Simulation summary

Mg(VO)4(PO4)4 (space group P1) by r2SCAN+U → V/N 11.6 Å³/atom
Li₂Tl₂SeS₃ (space group C2, #5) by r²SCAN → electron effective mass mn* (density of states) 0.28 mₑ, electron effective density of states (Nc) at 300 K 3.8e+18 per cm³, energy difference between the first and second conduction bands 1.29 eV, effective mass (holes) 0.88 mₑ, density of states effective mass of holes 1.2 mₑ, Nv at 300 K 3.3e+19 per cm³